With GGA-PBE, we obtain for a (11-20) slab of MgZn<sub>4</sub>SSe<sub>4</sub> (R3m) (d<sub>slab</sub> = 6.1 Å) a mean nearest-neighbour distance of 2.405 Å, a slab thickness between the outermost nuclei of 4.581 Å and a minimum interatomic distance of 2.278 Å. With GGA-PBEsol, we obtain for a (101) slab of SrCu<sub>2</sub>As<sub>2</sub> (I4/mmm) (d<sub>slab</sub> = 3.9 Å) a workfunction of 4.61 eV.